Simulation summary

We ran DFT-r2SCAN on Ge$_{4}$O$_{3}$Se$_{5}$ (P2, No. 3) and found that its volume is 23.5 Å³ per atom.
When the (21$\bar{3}$2) Ti$_{5}$Si$_{3}$C surface (P6$_{3}$/mcm, No. 193) is calculated with DFT-r2SCAN, the work function is 3.69 eV.
We ran DFT-PBEsol on CsPdTe (Pnma, No. 62) and found that its net moment is 0.00 μB per atom.
When ScNbB2 (Amm2) is calculated with DFT-PBEsol, the net moment is 0.00 μB per atom.
When CuZn$_{2}$GaTe$_{4}$ (I$\bar{4}$, No. 82) is calculated with DFT-r2SCAN, the energy of formation is -0.45 eV per atom.
When NdCrB$_{4}$ (Cmmm, No. 65) is calculated with DFT-r2SCAN, the volume is 10.6 Å³ per atom.
We ran HSE06+D3 on HgZnSe2 (I-42d) and found that its theoretical band gap is 1.07 eV.
We ran DFT-r2SCAN on the (100) beryllium telluride surface (P4$_{2}$/mnm, No. 136) and found that its ionization potential is 5.67 eV.
When W$_{2}$O$_{3}$(PO$_{4}$)$_{2}$ (R$\bar{3}$m, No. 166) is calculated with r²SCAN+U, the volume is 12.5 Å³ per atom.
When Ba3CoN3 (P63/m) is calculated with DFT-r2SCAN, the largest atomic moment is 2.01 μB, the magnetisation is 0.00 T and the lead of parallel spins over the best other order is -57 meV per magnetic atom.
We ran DFT-r2SCAN on Rb$_{3}$Ca$_{2}$W$_{2}$O$_{8}$(AsO$_{4}$) (C2/c, No. 15) and found that its volume is 17.6 Å³ per atom.
We ran HSE06+D3 on platinum diselenide (R$\bar{3}$m, No. 166) and found that its energy of formation is -0.42 eV per atom.